SnTaMoS6 (space group P3m1, #156), P = 3 GPa | LDA | V/N: 17.7 Å³/atom